First-principles data

* α-quartz SiO2 in P3221, point defect Ag_i, total magnetization (μB): 1 for q = 0, 0 for q = -1, metastable minimum for q = -1: HISS (remark: one charge is never the lowest (negative U); such barriers missed their lab check, and real ones can be far lower) classical barrier for electron capture at charge state 0 (configuration-coordinate diagram) 0.10 eV, ΔEb for e⁻ capture (Marcus), initial charge state 0 0.09 eV
* O-adsorbed diamond(100) (θ = 23.7 O/nm², clean starting surface: 2×1, symmetric dimers), reaction 1/2 O2(g) → O(surface), 1.01 nm^2 surface supercell: r2SCAN+rVV10 (remark: this method missed its lab check on metals; a rebuilt layer, which a real surface needn't reach; r2SCAN+rVV10's magnetism here may be an artefact) average ΔE of reaction over the coverage range from zero to the present coverage -2.57 eV, mean energy change of the reaction on going from 15.8 nm⁻² to this coverage -1.68 eV
* Ge(100)-(2×1):H with one H per dimer atom, reaction Ge-H* + SiMe3(NMe2) → Ge-NMe2* + SiHMe3 (SiMe3(NMe2) = (dimethylamino)trimethylsilane), cell footprint 1.28 nm², gas pressure set to 10 Pa: transition-state theory on rev-vdW-DF2//r2SCAN+rVV10 (remark: this method missed its lab check on sticking probabilities; with estimated vibrations) common logarithm of the net per-site reaction rate in s⁻¹ at 150 °C, competition from other reactions ignored -16.3, common logarithm of the net per-site reaction rate in s⁻¹ at 250 °C, competition from other reactions ignored -13.6, common logarithm of the net per-site reaction rate in s⁻¹ at 350 °C, competition from other reactions ignored -11.7, common logarithm of the net per-site reaction rate in s⁻¹ at 450 °C, competition from other reactions ignored -10.3
* monoclinic HfO2(-111) hydroxylated to 2.3 bridged and 2.3 terminal OH groups/nm², I atom (in HHfI2O; bonded to Hf, and to Hf of the surface; accepting an H bond from O) of the adsorbed product of the step O-HfI3* + H2O → O-HfI2(OH)* + HI (earlier: HfI4 binds at O-H and loses I as HI), adsorption density 0.76 nm⁻²: r2SCAN on r2SCAN+rVV10 geometries (remark: the product may have lower forms) ground-state partial charge on I from Bader analysis -0.61 e, final-state partial charge on I from Bader analysis, including the charge of the core hole 0.07 e, Bader electrons gained by the adsorbate upon core-hole creation (overestimates the charge transfer) 0.23
* amorphous In2O3, O atom (bonded to 3 In; 2.98 Å from the defect) at an O vacancy holding one H (charge -1; as H on metal; the missing O was bonded to 3 In; nearest metals In at 1.8 Å, In at 1.9 Å, In at 2.2 Å, In at 3.5 Å and In at 3.5 Å): r²SCAN (remark: not checked against measurements; a learned potential made the glass; it may ionize in a larger cell; metals trap two of the electrons, and in HSE06 such forms are almost never as stable as charge +1; without the cell's charged background, about 0.2 eV higher per unit of positive charge; with the core hole its sign may differ) O 1s binding energy shift without final-state effects, relative to the O average in the defect-free film -0.37 eV, O 1s binding energy shift in the initial-state approximation, relative to the same atom without the defect -0.27 eV
* a-InGaZnO4 obtained at a quenching rate of 270 K ps⁻¹, Zn atom (neighbours O at 1.92, 1.96, 2.00 and 2.33 Å; nearest metal Zn at 2.93 Å; 1.73 Å from the defect) at an O vacancy (charge +1; the missing O was bonded to 1 In and 2 Zn; nearest metals Zn at 1.7 Å, In at 1.9 Å, Zn at 2.3 Å, In at 3.3 Å and Zn at 3.3 Å): HSE06 on r2SCAN geometries (remark: not checked against measurements; a learned potential made the glass; it may ionize in a larger cell; the isotropic part lacks core polarization; this form is never the stable one in HSE06) A_iso(⁶⁷Zn) 56.7 MHz, ⁶⁷Zn hyperfine principal value (smallest in magnitude) 51.5 MHz, ⁶⁷Zn hyperfine coupling Ayy (intermediate-magnitude principal value) 53.7 MHz, principal ⁶⁷Zn HFCC (largest in magnitude) 64.9 MHz
* 2H-WS2 in P63/mmc, Ag on W's site: r2SCAN+rVV10 with HSE06 band edges (remark: a lower state may be missing; such peaks were too low in GaN) emission peak energy for radiative hole capture in charge state -2 1.16 eV
* bare anatase TiO2(101) slab, ordered monolayer of the phosphonic acid C4H11O3P (R-PO(OH)2 → RPO3H* + H*, R = butyl, H* on a surface anion): optB88-vdW on rev-vdW-DF2 geometries (remark: not checked against measurements; a small difference, which magnifies errors; at one density or more, protons moved, so the layer isn't quite the equation's product) grafting energy per additional molecule between grafting densities of 3.45 and 5.17 nm⁻² (negative = favourable) -1.9 eV
* zinc-blende InP in F-43m, interstitial B, charge +1, no free-carrier scattering, 1e20 defects/cm³: HSE06 (partly with r2SCAN force constants) + T-matrix and Boltzmann transport (remark: the same calculation in r2SCAN missed its lab check on dopants that give free carriers; the defect's scattering is probably a little low) ⟨τph-def⁻¹⟩ at 0.5 THz (IFC perturbation only) 0.061 ns⁻¹, ⟨τph-def⁻¹⟩ at 1 THz (IFC perturbation only) 2.5 ns⁻¹, ⟨τph-def⁻¹⟩ at 1.5 THz (IFC perturbation only) 81 ns⁻¹, ⟨τph-def⁻¹⟩ at 2 THz (IFC perturbation only) 51 ns⁻¹, ⟨τph-def⁻¹⟩ at 3 THz (IFC perturbation only) 38 ns⁻¹
* In-Ga-Zn oxide (amorphous, 5:1:3 metal atomic ratio), 13 O atoms (those within 4 Å of the defect) at an O vacancy (charge 0; the missing O was bonded to 2 In, 1 Ga and 1 Zn; nearest metals In at 1.6 Å, In at 2.0 Å, Zn at 2.5 Å, Ga at 2.8 Å and Zn at 3.6 Å): r²SCAN (remark: not checked against measurements; a learned potential made the glass) mean initial-state ΔEB(O 1s) relative to the same atoms with no defect -0.01 eV
* loss of O⁺ from gas-phase MoO2(NH2)2⁺ leaving neutral MoO(NH2)2: ωB97M-V//ωB97X-D3(BJ) (remark: not checked against measurements; a ground state's spin is unsure) 0 K dissociation energy 10.66 eV
* thermal ALD of NiAl on Al/Ni-terminated NiAl(110) from Ni(iPr-dad)2, then Al(CH3)3, doses: 10 Pa for 2 s then 100 Pa for 10 s, with 5 s purges, iPr-dad: 1,4-diisopropyl-1,4-diazabutadiene: a mean-field microkinetic model on rev-vdW-DF2 (worse than guessing on published processes) (remark: this model missed its lab check; the model has no sink for the precursor's carbon, so any that stays limits growth; no growth of NiAl, with solid C favoured; that may be false, as this functional puts deposition too far uphill; not yet steady) net Al GPC at 200 °C 0.00 atoms/nm², net Ni GPC at 200 °C 0.00 atoms/nm²
* TiN(111) with a full monolayer of O at the next-layer N lattice sites and 1/3 ML H bonded to O, reaction O-H* + Hf(NMe2)4 → O-Hf(NMe2)3* + HNMe2 (Hf(NMe2)4 = tetrakis(dimethylamido)hafnium) at a full inhibitor layer of trimethoxy(propyl)silane (bound by Si(nPr)(OMe)3 + H* → SiC5H13O2* + CH4O; 1.8 per nm²), simulation cell cross-section 1.62 nm²: r2SCAN+rVV10 (remark: an unconfirmed saddle) Bader charge of the reacting O atom at the transition state -1.17 e, Bader charge of the reacting H atom at the transition state 0.42 e, Bader charge of the reacting Hf atom at the transition state 2.49 e, Bader charge of the reacting N atom at the transition state -1.15 e
* the gas-phase reaction Co(thd)3 → Co(thd)2 + thd, thd: 2,2,6,6-tetramethyl-3,5-heptanedionato: ωB97M-V//PBE0-D3(BJ) (remark: not checked against measurements; the functionals disagree widely) enthalpy of bond dissociation at 298 K 222.1 kJ mol⁻¹, reaction free energy at 298 K and 1 bar 141 kJ mol⁻¹, reaction free energy at 500 K and 1 bar 86 kJ mol⁻¹, reaction free energy at 700 K and 1 bar 31 kJ mol⁻¹
* FeSi-type RuSi in P213, C on Si's site: r2SCAN with HSE06 band edges (remark: this method missed its lab check) single stable charge state of the dopant 0.00 e
* the gas-phase dissociative ionization e⁻ + HOF → OH⁺ + F + 2 e⁻: CCSD(T)//ωB97X-D3(BJ) (remark: not checked against measurements) thermodynamic threshold energy at 0 K 14.92 eV
* bare Au(111), ordered monolayer of the thiol C11H24S (R-SH → RS* + ½ H2, R = undecyl): rev-vdW-DF2 (remark: this kind of calculation missed its lab check; without the metal adatoms that real thiolates bind; without the herringbone reconstruction) grafting density giving the lowest per-molecule energy (of 3.92, 4.58 and 5.49) 4.58 molecules/nm²
* conversion of SiF(GeH3)3 and H2O2 to SiF(GeH3)2(OGeH3) and H2O in an aqueous medium, in pure water, 1 M undissociated molecules, continuum solvation only: PBE0-D3(BJ)/SMD//B3LYP-D4 (remark: checked against only a few measurements) ΔrG(25 °C) -426.3 kJ mol⁻¹
* uncovered (111) face of iridium, C atom (in C2H5Zn; bonded to 3 H and C) of reacted ZnEt2 (split into C2H5Zn (on Ir) and C2H5 (on Ir)), adsorption density 0.98 nm⁻²: r2SCAN ΔSCF on r2SCAN+rVV10 geometries (remark: its lab check passed, but had no case like this; other products may be lower) binding energy of the C 1s photoemission line (zero at the Fermi level, calibrated using one measured line) 283.69 eV
* SrHgSn in P63mc, relaxed using the r2SCAN functional: HSE06 (remark: its Fermi surface is small, so slight doping could change this greatly) ρλ along the a axis at constant λ 158 ×10⁻¹⁶ Ω m², ρ₀λ product along c (constant mean free path approximation) 251 ×10⁻¹⁶ Ω m², ρλ product (constant mean free path, from the direction-averaged conductivity) 181 ×10⁻¹⁶ Ω m²
* fluorinated MgO(111), with 13.1 bridging F per nm²: HSE06 ΔSCF on r2SCAN+rVV10 geometries (remark: its lab check passed, but had no case like this; its calibration, in a metal, may not carry over) interior Mg 2p3/2 BE (depth ≈ 3 Å, vs. E_vac, one-point calibration to experiment) 56.08 eV
* clean (110) facet of Mo, reaction C5H13O2Si* + H2O → C5H14O2Si + OH* at a full inhibitor layer of trimethoxy(propyl)silane (bound by Si(nPr)(OMe)3 → SiC5H13O2* + CH2O* + ½ H2; 2.0 per nm²), simulation cell cross-section 1.54 nm²: r2SCAN+rVV10 (remark: this method missed its lab check on layers' densities and losses; other bonds change too) E(adsorbed products) − E(separated reactants) -0.89 eV, energy of the separated products relative to the separated reactants 0.65 eV, reaction energy for desorption of the gaseous product 1.54 eV
* HfN in Fm-3m, mode I cleavage on (110), interlayer spacing 1.60 Å at the cut, mixed Hf/N termination on both faces: r²SCAN (remark: r2SCAN probably overstates the clean faces' magnetism) rigid-body separation energy E_sep at a crack opening of 1.05 Å 3.688 J/m^2, rigid-body separation energy E_sep at a crack opening of 1.4 Å 4.589 J/m^2, rigid-body separation energy E_sep at a crack opening of 1.9 Å 5.257 J/m^2, rigid-body separation energy E_sep at a crack opening of 2.6 Å 5.662 J/m^2, rigid-body separation energy E_sep at a crack opening of 3.6 Å 5.906 J/m^2, unrelaxed W_sep at large separation 6.003 J/m^2
* SiCl2N(C(CH3)(NCH3))(CH3)* on NiSi(111) (Ni/Si termination): r2SCAN+rVV10//rev-vdW-DF2 (remark: the same calculation in rev-vdW-DF2 missed its lab check) formation energy relative to CH4(g), NH3(g), SiH4(g), HCl(g) and H2(g) 0.21 eV